Task: estimate the r2SCAN+rVV10//rev-vdW-DF2 result for an adlayer of atomic Si on Ni-terminated δ-Ni2Si(100) (axes b < a < c) (1.05 nm² cell) (remark: not checked against measurements).
Answer: mean formation energy per adsorbate (15.3 per nm², against SiH4(g) and H2(g)) -0.48 eV